DFT results

According to DFT (PBE), α-Ge has an elastic Debye temperature of 332.1 K. As measured, it has a Debye temperature of 360 K (3-layer polytype, calorimetric, fitted where Cm = half of 3R).

At the SevenNet-l3i5 (machine-learned potential) level, Al5InSb2As4 (Pmm2) shows an elastic Debye temperature of 271.6 K.